Computed values

We ran CCSD(T)//ωB97X-D3(BJ) on the gas-phase ion-pair formation e⁻ + GaMe2(OSiH3) → GaMe(OSiH3)⁺ + CH3⁻ + e⁻ (remark: not checked against measurements) and found that its 0 K thermochemical threshold energy is 9.82 eV.
When tetragonal (P42/nmc) HfO2 with La on 12.5% of the cation sites and compensating vacancies on 3.12% of the O sites, with the dopants clustered on neighbouring sites (no external stress, supercell composition Hf28La4O62) is calculated with LDA (remark: not checked against measurements; the tetragonal cell is distorted, and is tetragonal only on average), the min(apc, bpc, cpc) is 5.087 Å, the median of the three pseudocubic lattice parameters is 5.106 Å and the longest edge of the pseudocubic cell is 5.156 Å.
When MoO2Cl2* + SiI3* → MoO2Cl* + SiClI3* on tetragonal MoSi2(112) (Si termination) is calculated with r²SCAN+rVV10//rev-vdW-DF2 (remark: the same calculation in rev-vdW-DF2 missed its lab check; close to its periodic image, so may depend on the cell's size; only an estimate, as no saddle converged), the ΔE‡ from the separately adsorbed reactants is 1.19 eV.
When the gas-phase reaction HfCl → Hf + Cl is calculated with ωB97M-V//PBE0-D3(BJ) (remark: not checked against measurements; spin-orbit coupling is treated only roughly), the bond dissociation enthalpy (BDE) at 298 K is 470.3 kJ mol⁻¹, the reaction Gibbs energy, ΔrG, at T = 298 K and p = 1 bar is 442 kJ mol⁻¹, the reaction Gibbs energy, ΔrG, at T = 500 K and p = 1 bar is 422 kJ mol⁻¹ and the reaction Gibbs energy, ΔrG, at T = 700 K and p = 1 bar is 402 kJ mol⁻¹.
We ran r²SCAN+rVV10 on a substrate-free HfO2 film 5 cation layers thick, cut parallel to the (-111) plane of the monoclinic P21/c crystal (4 H2O adsorbed on each surface per 44 Å² cell) (remark: not checked against measurements) and found that its longitudinal surface stress along the 6.69 Å edge of the surface cell (negative if compressive) is 1.19 N/m, its surface stress component perpendicular to the 6.69 Å axis (positive in tension) is 1.57 N/m and its abs. shear surface stress (along the 6.69 Å cell axis) is 0.04 N/m.
When the gas-phase reaction Al(CH3CH(CH3)O)(CH3)2 + cyclo[NHSiH2NHSiH2] → Al(NHSiH2NHSiH2CH3)(CH3CH(CH3)O)(CH3) (second reactant: a molecular model of a silazane ring of two Si; surface modeled: silicon nitride) is calculated with transition-state theory with Eckart tunneling on r²SCAN-D4//ωB97X-D3(BJ) (remark: not checked against measurements; a structure keeps a stray imaginary mode; overstated, as the saddle lies below the reactants), the base-10 logarithm of the limiting high-pressure rate constant k∞ in cm³ molecule⁻¹ s⁻¹ at 100 °C is -12.7, the base-10 logarithm of the limiting high-pressure rate constant k∞ in cm³ molecule⁻¹ s⁻¹ at 200 °C is -13.5, the base-10 logarithm of the limiting high-pressure rate constant k∞ in cm³ molecule⁻¹ s⁻¹ at 300 °C is -14.0 and the base-10 logarithm of the limiting high-pressure rate constant k∞ in cm³ molecule⁻¹ s⁻¹ at 400 °C is -14.4.
We ran CCSD(T)//ωB97X-D3(BJ) on gas-phase NH3 activation by CuI through oxidative addition to yield CuH(NH2)I (remark: the same calculation in ωB97M-V missed its lab check on activation energies; a large T1 diagnostic; its basis overbinds saddles with such heavy atoms, so the barrier is probably too low) and found that its enthalpy barrier at 298 K with respect to the free reactants on the triplet potential energy surface is 281.8 kJ mol⁻¹.
When doubly H-occupied O vacancy in low-density a-InGaZnO4, ρ = 4.75 g cm⁻³ (averaged over sites) is calculated with HSE06 (relaxed in HSE06) (remark: a learned potential made the glass; not checked against measurements; a larger cell would probably lower r2SCAN's barrier at some sites), the lowest single-hop energy barrier to association of two cation-bound H atoms into H2 at net charge 0 is 1.32 eV and the metal-to-oxygen transfer barrier for one of two metal-bound H (lowest single hop, giving M–H and OH, charge state 0) is 1.39 eV.
We ran r²SCAN-D4/SMD//B3LYP-D4 on Si-Si bond oxidation by H2O2 in water (silicon cluster model SiH2(OH)-SiH2F) (explicit solvation by 3 extra H2O, etchant conc. 1 M, nonconcerted oxidation, alternate mechanism to the lowest found) (remark: this method missed its lab check) and found that its Gibbs free energy barrier at 25 °C (largest rise from the reactants or any preceding minimum) is 48.1 kJ mol⁻¹.
When Ru2Si [Pnma] is calculated with r²SCAN with spin–orbit coupling + Boltzmann transport (remark: the same calculation in r2SCAN missed its lab check; the mean free path is too short for Boltzmann transport to be reliable), the a-axis phonon-limited resistivity at 673 K is 151 μΩ-cm, the electrical resistivity due to phonon scattering at 673 K, current along b is 65.7 μΩ-cm, the ρph along the c axis at 673 K is 137 μΩ-cm and the direction-averaged phonon-limited resistivity at 673 K is 103 μΩ-cm.
When the gas-phase DEA pathway of GaCl(NH2) with GaCl⁻ as the ionic fragment and NH2 as the neutral fragment is calculated with ωB97M-V//ωB97X-D3(BJ) (remark: not checked against measurements), the 0 K thermochemical threshold energy is 1.14 eV.
When CH2CCHC(CH2)O adsorbed on Ni/Si-terminated NiSi(010) (axes b < a < c) is calculated with rev-vdW-DF2, the shortest C–Si bond length between adsorbate and surface is 1.92 Å, the shortest C–Ni bond length between adsorbate and surface is 2.16 Å, the shortest O–Si bond length between adsorbate and surface is 1.71 Å, the longest C-C bond length in the adsorbate is 1.50 Å and the d(C–O) in the adsorbate is 1.39 Å.
When Er-doped m-ZrO2 (P21/c), 18.8 cat% Er, with 4.69% compensating O vacancies (stress-free, Zr26Er6O61 SQS supercell, one configuration) is calculated with PBEsol (remark: not checked against measurements; the polar phase is strongly distorted; a more distorted form of the stress-free polar phase is lower), the energy difference from the polar Pca2_1 phase, E − E(Pca2_1) is -23.5 meV per formula unit.
When the (As_Si + Pt_Si) complex in diamond cubic Si [Fd-3m] (charge 0, spin 1/2, about Cs symmetry, nucleus: Si with 4 Si at 2.35 to 2.36 Å, 5.95 Å from the atom with the most spin, mean of 2 alike) is calculated with HSE06, the atomic spin population (Voronoi partitioning) is 0.034 electrons, the site-projected net spin of s character (PAW sphere) is 0.004 electrons, the p-orbital spin population in the atom's PAW sphere is 0.013 electrons and the integrated d spin density inside the atomic PAW sphere is 0.001 electrons.
When the reaction CF3C2H4SH → C3H4F3S* + H* (by C-H scission) on clean Cu(111) (0.88 nm² periodic slab model) is calculated with r²SCAN+rVV10 (remark: this method missed its lab check on barriers), the activation barrier relative to the adsorbed state is 1.37 eV and the saddle-point energy relative to the isolated reactants is 0.40 eV.
We ran HSE06 ΔSCF on r²SCAN geometries on an O atom (neighbours Zn at 2.12 Å (which has 4 O), In at 2.13 Å (5 O), In at 2.16 Å (5 O), Zn at 2.17 Å (5 O); 2.27 Å from the defect) at an O vacancy (charge +2; the missing O was bonded to 1 In and 3 Zn; nearest metals Zn at 2.0 Å, In at 2.3 Å, Zn at 2.4 Å, Zn at 2.5 Å and In at 3.6 Å) in amorphous indium gallium zinc oxide with an atomic ratio of In:Ga:Zn = 5:1:6 (remark: not checked against measurements; a learned potential made the glass; without the cell's charged background, about 0.2 eV higher per unit of positive charge) and found that its O 1s core-level binding energy shift relative to the O average in the defect-free film is 0.30 eV.